Calculated properties

crystal & system & functional & remark & per-cell infrared absorption intensity for light polarized normal to the surface [km/mol] \\
\hline
bare Si(001) slab with the (2×1) reconstruction & band of the symmetric Ge-Si stretch of SiH2 bonded to two Ge (one mode per cell) at the reacting site after the step SiH2(g) → SiH2* (at neighbouring atoms of two dimers in one row (bare Ge and bare Ge)), 2.4 nm² cell & PBEsol & not checked against measurements; the product may have lower forms; less sure, as it couples to atoms that were held & 0.2 \\